First-principles data

## reaction Hf(N(CH3)2)2(NH3)(Cp)* → Hf(N(CH3)2)2(Cp)* + NH3* on Hf/N-terminated HfN(100)
rev-vdW-DF2 results
r(Hf···N) of the scissile bond in the transition structure: 3.50 angstrom
magnitude of the imaginary vibrational wavenumber at the saddle point, slab kept rigid: 79 cm⁻¹
net Bader charge of the adsorbate at the transition state: -0.74 e
zero-point energy correction to the forward activation energy: -0.05 eV